DFT results

Compound & System & Theory & r(Cl-Si) at the TS, bond formed [Å] & r(Si-F) at the TS, bond formed [Å] & Si-Cl separation at the saddle point (bond broken in the reaction) [Å] & F-Si separation at the saddle point (bond broken in the reaction) [Å] & Lower bound on the imaginary frequency of the first-order saddle point [1/cm] \\
\hline
α-cristobalite SiO2(101) with 4.9 F per nm² & ligand transfer F* + SiCl2(CH3)2 → Cl* + SiFCl(CH3)2, which hands Cl to a top Si atom (originally bonded to 3 O and 1 F), 1.63 nm² cell & r2SCAN+rVV10 & 2.44 & 1.93 & 2.49 & 1.71 & 102 \\